Crystal & Space group & System & measured & Theory & Remark & Result \\
\hline
rock-salt lead selenide (110) surface & Fm-3m, no. 225 & 17.4 Å thick layer & - & DFT-LDA & - & valence band maximum below the vacuum level 4.79 eV \\
gold (Au) & I4/mmm, no. 139 & zinc substitutional (ZnAu), +1.6% biaxial strain in the (001) plane, 1/27 doping & - & PET-OMat-S (machine-learned potential) & - & substitution energy -0.65 eV \\
SnPb2Mg3Se6 & C2/m & (010) surface, 12.4 Å film & - & GGA-PBEsol & - & CBM depth below vacuum 3.54 eV \\
Hf2CN & P4/mmm & - & - & AM05 & doubtful & D(E) averaged from about 0.4 eV below to about 0.4 eV above E_F 0.222 states/eV per atom; enthalpy of mixing ΔH_mix from the Fm-3m end members HfC and HfN -54.24 meV per atom \\
Mo₃Ru₆Co & P3m1, no. 156 & - & - & GGA-PBEsol & doubtful & D(E) averaged from about 0.4 eV below to about 0.4 eV above E_F 0.999 states/eV per atom \\
low cristobalite (silica) & - & (001) surface, 8.9 Å thick layer & SiO2 (amorphous): ionisation energy = 9.4 eV & r²SCAN & - & valence band maximum below the vacuum level 8.45 eV \\
Al₃PAs₂ & I-4m2, no. 119 & - & - & GGA-PBEsol & - & ε_s 11.2 \\
Pt₂Rh & - & (0001) thin film, roughly 14 Å in thickness, a {111} face of the cubic parent, outermost platinum substituted with nickel & - & GGA-PBE & doubtful & vacuum work function 4.58 eV \\
Ge₂SSe & P2₁/m, no. 11 & freestanding sheet, 3L & - & rev-vdW-DF2 & - & CBM depth below vacuum 3.78 eV \\
LiMgFe₄O₈ & F-43m, no. 216 & - & - & PBE+U & not the ground state & D(E) averaged from about 0.4 eV below to about 0.4 eV above E_F 0.273 states/eV per atom; spin polarization ratio near the Fermi energy 99.99 %; largest local magnetic moment (spin contribution) 4.069 μ_B \\
Hf₃P₂ (010) surface & Pnma, no. 62 & 5.3 Å thick layer & - & PET-OMat-S (machine-learned potential) & - & surface energy 1.90 J/m² \\
TaW3Ag & Cm & (010) surface, 6.8 Å film & - & r²SCAN & doubtful: it includes the strain energy of another functional's geometry & surface energy 2.69 J/m² \\
GaAl4P5 & I-4 & (100) surface, 8.7 Å film & - & GGA-PBE & - & surface energy 1.43 J/m² \\
B₃C₆PN₂ & P1, no. 1 & - & - & GGA-PBE & - & harmonic mean of the directional hole effective masses 0.379 m₀ \\
SnSiC₂ & P3m1, no. 156 & neutral tin on the silicon site (SnSi) (site 3 of 3), 36-atom supercell & - & HSE06@PBE & - & calculated largest eigenvalue gap in the neighborhood of the Fermi level 1.616 eV; calculated energy gap between occupied and unoccupied states 1.616 eV \\
WMoSe4 & Pmmn & sheet, 5 layers & - & HSE06@PBE & - & CBM depth below vacuum 3.65 eV \\
B₄N₂AsP & R3m, no. 160 & - & - & DFT-LDA & doubtful: it includes the strain energy of another functional's geometry & formation enthalpy -0.22 eV per atom \\
Pd2Ni2SiGe3 & Pm & under +3% of biaxial strain in the (001) plane (on the ordered crystal's own axes) & - & r²SCAN & - & D(E) averaged from about 0.4 eV below to about 0.4 eV above E_F 0.275 states/eV per atom \\
SnGe2SiO8 & Pmmm & - & - & rigid-ion Morse (force field) & - & elastic Debye temperature θ_D 739.3 K \\
half-Heusler YAuPb (110) surface & - & 14.3 Å thick layer & - & GGA-PBEsol & - & D(E) averaged from about 0.2 eV below to about 0.2 eV above E_F 0.390 states/eV per atom \\
body-centered cubic niobium (311) surface & - & 4.5 Å thick layer & bulk Nb (Im-3m): band gap = 0 eV (a metal, no gap) & GGA-PBEsol & - & calculated E_g 0.00 eV \\
BaLiAgGeSe4 & I-4 & - & - & GGA-PBEsol & - & mean atomic volume 25.3 Å3/atom \\
TiSnS2Se2 & Cm & sheet, 3 layers & - & GGA-PBE & - & DOS(E_F) 0.201 states/eV per atom \\
GaAlAsSb & P3m1, no. 156 & titanium-on-aluminum substitution (TiAl), 1-in-9 replacement & - & GGA-PBEsol & doubtful: the moment doesn't fit the electron count, so bands are partly filled on this k-mesh & total magnetization of the cell 0.705 μ_B; largest local magnetic moment (spin contribution) 0.430 μ_B \\
Y2Sc6AlGaN10 & P1 & - & - & GGA-PBEsol & - & mean atomic volume 11.5 Å3/atom \\
Pt3Al & I4/mcm & Cd substituting for Al, 1 in 8 & - & r²SCAN & doubtful: the average over energy may be far from the value at the Fermi level itself, and can even change the other way & D(E) averaged from about 0.4 eV below to about 0.4 eV above E_F 0.564 states/eV per atom \\
KHg2 & Imma & (110) surface, 10.8 Å film & - & GGA-PBEsol & - & vacuum work function 2.83 eV \\
B2 TiRu (110) surface & - & 6.5 Å thick layer & - & GGA-PBE & - & mean nearest-neighbour (NN) spacing 2.616 Å; film thickness (nucleus to nucleus) 4.329 Å; minimum distance between any two atoms 2.576 Å \\
Mo & Im-3m & - & - & DFT-LDA & - & D(E) averaged from about 0.2 eV below to about 0.2 eV above E_F 0.631 states/eV per atom; Fermi-surface average of v_F 7.846 10⁵ m/s \\
Cd₃SSeTe & P1, no. 1 & antimony-on-tellurium substitution (SbTe) (site 1 of 2), 1-in-4 replacement & - & PBEsol+D3 & doubtful: it includes the strain energy of another functional's geometry & substitution energy 1.27 eV \\
MgCu4Sn & F-43m & Ti substituting for Mg, 1 in 4 & - & GGA-PBE & - & substitution energy 0.48 eV \\
marcasite-type osmium diphosphide (010) surface & - & 11.8 Å thick layer & - & LAK & - & valence band maximum below the vacuum level 5.62 eV \\